DFT results

## Al₉BaMn₂ (space group P6/mmm, #191)
r2SCAN results
unscreened Drude plasma energy: 3.51 eV
minimum unscreened plasma energy over polarizations: 3.23 eV
lowest plasmon energy: 13.46 eV
solar absorptance of an opaque sample: 46 %
T_lum (film thickness 10 nm): 20 %
width of the hyperbolic region: 0.00 eV